Mg3CdSnSiO8 (R3m)
functional: PW91
remark: doubtful: it includes the strain energy of another functional's geometry
mixing enthalpy with respect to F-43m Mg4SnSiO8 and F-43m Cd4SnSiO8: 28.80 meV per atom

ordered MgCdSn0.5Si0.5O4 (Imm2, No. 44)
functional: GGA-PBE
remark: doubtful: it includes the strain energy of another functional's geometry
mixing enthalpy with respect to F-43m Mg4SnSiO8 and F-43m Cd4SnSiO8: 39.42 meV per atom